| Compound | Method | Remark | Result |
|---|---|---|---|
| Al0.4375Ga0.5625As/In0.5Ga0.5P heterostructure on GaAs(001) | HSE06 + spin-orbit coupling | - | electron barrier from the first layer into the second -0.205 eV; hole barrier from the first layer into the second 0.230 eV; calculated first layer's gap 1.916 eV; calculated second layer's gap 1.940 eV |
| InAs0.4375P0.5625/InAs0.1875P0.8125 on InP(001) | HSE06 + spin-orbit coupling | - | electron barrier from the first layer into the second 0.113 eV; hole barrier from the first layer into the second 0.157 eV; calculated first layer's gap 0.896 eV; calculated second layer's gap 1.166 eV |
| GaN/Al0.125Ga0.875N heterostructure on GaN(0001) | HSE06 + spin-orbit coupling | - | electron barrier from the first layer into the second 0.155 eV; calculated first layer's gap 3.223 eV; calculated second layer's gap 3.466 eV |
| β-In0.5Ga1.5O3/β-Al0.75In0.5Ga0.75O3 on β-Al0.75In0.5Ga0.75O3(−201) | a dielectric-dependent hybrid + spin-orbit coupling | - | electron barrier from the first layer into the second 0.364 eV; calculated first layer's gap 4.542 eV; calculated second layer's gap 4.957 eV |
| In0.4375Ga0.5625Sb/In0.75Ga0.25As0.25Sb0.75 heterostructure on In0.4375Ga0.5625Sb(001) | HSE06 + spin-orbit coupling | - | electron barrier from the first layer into the second -0.223 eV; hole barrier from the first layer into the second 0.064 eV; calculated first layer's gap 0.236 eV; calculated second layer's gap 0.078 eV |
| In0.5625Al0.4375As0.5P0.5/AlAs on GaAs(001) | HSE06 + spin-orbit coupling | - | electron barrier from the first layer into the second -0.107 eV; hole barrier from the first layer into the second 0.206 eV; calculated first layer's gap 1.873 eV; calculated second layer's gap 1.971 eV |
| La0.5Bi0.5ScO3/K0.5Na0.5NbO3 heterostructure on KTaO3(001) | a dielectric-dependent hybrid + spin-orbit coupling | this method failed a lab check: barrier for electrons | electron barrier from the first layer into the second -1.655 eV |
| InP/In0.625Ga0.375As0.75P0.25 heterostructure on InP(001) | HSE06 + spin-orbit coupling | - | electron barrier from the first layer into the second -0.255 eV; hole barrier from the first layer into the second -0.365 eV; calculated first layer's gap 1.384 eV; calculated second layer's gap 0.764 eV |
| GaSb/InAs0.625Sb0.375 heterostructure on GaSb(001) | HSE06 + spin-orbit coupling | a layer has next to no gap | electron barrier from the first layer into the second -0.734 eV; hole barrier from the first layer into the second 0.167 eV; calculated first layer's gap 0.589 eV; calculated second layer's gap 0.022 eV |
| InAs0.875Sb0.125/In0.6875Al0.3125As heterostructure on GaSb(001) | HSE06 + spin-orbit coupling | - | electron barrier from the first layer into the second 0.377 eV; hole barrier from the first layer into the second 0.192 eV; calculated first layer's gap 0.135 eV; calculated second layer's gap 0.704 eV |
| Cd0.25Mg0.75S/Si0.125Ge0.875 heterostructure on Ge(110) | HSE06 + spin-orbit coupling | this method failed a lab check: barrier for electrons | electron barrier from the first layer into the second -0.118 eV |
| Hg0.6875Cd0.3125Se0.1875Te0.8125/CdTe heterostructure on CdS0.0625Te0.9375(110) | HSE06 + spin-orbit coupling | a layer has next to no gap | electron barrier from the first layer into the second 1.007 eV; hole barrier from the first layer into the second 0.215 eV; calculated first layer's gap 0.043 eV; calculated second layer's gap 1.265 eV |
| KTa0.5Nb0.5O3/PbSnO3 heterostructure on KTa0.5Nb0.5O3(001) | a dielectric-dependent hybrid + spin-orbit coupling | this method failed a lab check: barrier for electrons | electron barrier from the first layer into the second 0.376 eV |
| SrSnO3/PbHfO3 on LaInO3(001) | a dielectric-dependent hybrid + spin-orbit coupling | this method failed a lab check: barrier for electrons | electron barrier from the first layer into the second 0.769 eV |
| Zn0.8125Cd0.1875Se/MgS0.5Se0.5 heterostructure on Zn0.8125Cd0.1875Se(001) | HSE06 + spin-orbit coupling | - | electron barrier from the first layer into the second 0.712 eV; hole barrier from the first layer into the second 1.072 eV; calculated first layer's gap 2.071 eV; calculated second layer's gap 3.855 eV |
| In0.25Al0.4375Ga0.3125As0.5P0.5/GaAs heterostructure on GaAs(001) | HSE06 + spin-orbit coupling | - | electron barrier from the first layer into the second -0.241 eV; hole barrier from the first layer into the second -0.445 eV; calculated first layer's gap 1.990 eV; calculated second layer's gap 1.304 eV |
| Ge/Si0.25Ge0.75 heterostructure on Si0.25Ge0.75(001) | HSE06 + spin-orbit coupling | - | electron barrier from the first layer into the second -0.033 eV; hole barrier from the first layer into the second 0.254 eV; calculated first layer's gap 0.704 eV; calculated second layer's gap 0.925 eV |
| Si0.0625Ge0.9375/Si0.5Ge0.5 on Si0.5Ge0.5(001) | HSE06 + spin-orbit coupling | - | electron barrier from the first layer into the second -0.233 eV; hole barrier from the first layer into the second 0.460 eV; calculated first layer's gap 0.741 eV; calculated second layer's gap 0.968 eV |
| In0.3125Ga0.6875Sb/In0.25Ga0.75As0.25Sb0.75 on InAs(110) | HSE06 + spin-orbit coupling | - | electron barrier from the first layer into the second -0.258 eV; hole barrier from the first layer into the second 0.213 eV; calculated first layer's gap 0.415 eV; calculated second layer's gap 0.370 eV |
| GaSb/In0.125Ga0.875As0.25Sb0.75 heterostructure on GaSb(001) | HSE06 + spin-orbit coupling | - | electron barrier from the first layer into the second -0.337 eV; hole barrier from the first layer into the second 0.047 eV; calculated first layer's gap 0.589 eV; calculated second layer's gap 0.299 eV |
| Al0.125Ga0.875N/In0.125Ga0.875N heterostructure on ZnO(0001) | HSE06 + spin-orbit coupling | - | electron barrier from the first layer into the second -0.438 eV; calculated first layer's gap 3.247 eV; calculated second layer's gap 2.685 eV |
| In0.5Al0.125Ga0.375As0.8125P0.1875/Hg0.1875Zn0.4375Cd0.375S0.4375Se0.375Te0.1875 heterostructure on InP(110) | HSE06 + spin-orbit coupling | this method failed a lab check: barrier for electrons | electron barrier from the first layer into the second -0.045 eV |
| Si/Si0.625Ge0.375 heterostructure on Si(110) | HSE06 + spin-orbit coupling | - | electron barrier from the first layer into the second 0.081 eV; hole barrier from the first layer into the second -0.408 eV; calculated first layer's gap 1.123 eV; calculated second layer's gap 0.795 eV |
| SrTiO3/Ba0.5Pb0.5TiO3 heterostructure on SrTiO3(001) | a dielectric-dependent hybrid + spin-orbit coupling | this method failed a lab check: barrier for electrons | electron barrier from the first layer into the second -0.191 eV |
| In0.4375Ga0.5625As/In0.375Al0.625As0.9375P0.0625 on InP(001) | HSE06 + spin-orbit coupling | - | electron barrier from the first layer into the second 0.693 eV; hole barrier from the first layer into the second 0.325 eV; calculated first layer's gap 0.627 eV; calculated second layer's gap 1.646 eV |
| GaSb/In0.9375Al0.0625As heterostructure on GaSb(110) | HSE06 + spin-orbit coupling | - | electron barrier from the first layer into the second -0.881 eV; hole barrier from the first layer into the second 0.621 eV; calculated first layer's gap 0.593 eV; calculated second layer's gap 0.334 eV |
| GaSb/In0.125Ga0.875As0.125Sb0.875 heterostructure on GaSb(001) | HSE06 + spin-orbit coupling | - | electron barrier from the first layer into the second -0.209 eV; hole barrier from the first layer into the second 0.024 eV; calculated first layer's gap 0.589 eV; calculated second layer's gap 0.404 eV |
| InAs/Al0.3125Ga0.6875As0.0625Sb0.9375 heterostructure on InAs(001) | HSE06 + spin-orbit coupling | - | electron barrier from the first layer into the second 1.122 eV; hole barrier from the first layer into the second -0.447 eV; calculated first layer's gap 0.300 eV; calculated second layer's gap 0.975 eV |
| InAs/Al0.25Ga0.75Sb heterostructure on GaSb(001) | HSE06 + spin-orbit coupling | - | electron barrier from the first layer into the second 1.088 eV; hole barrier from the first layer into the second -0.471 eV; calculated first layer's gap 0.263 eV; calculated second layer's gap 0.880 eV |
| In0.6875Ga0.3125As0.75Sb0.25/InAs0.5625Sb0.4375 heterostructure on AlSb(001) | HSE06 + spin-orbit coupling | a layer has next to no gap | electron barrier from the first layer into the second 0.135 eV; hole barrier from the first layer into the second -0.112 eV; calculated first layer's gap 0.014 eV; calculated second layer's gap 0.038 eV |
| CaTiO3/Sr0.5Pb0.5TiO3 heterostructure on NaTaO3(001) | a dielectric-dependent hybrid + spin-orbit coupling | this method failed a lab check: barrier for electrons | electron barrier from the first layer into the second -0.256 eV |
| In0.3125Al0.6875As/InAs0.625P0.375 on InP(110) | HSE06 + spin-orbit coupling | - | electron barrier from the first layer into the second -0.639 eV; hole barrier from the first layer into the second -0.268 eV; calculated first layer's gap 1.633 eV; calculated second layer's gap 0.726 eV |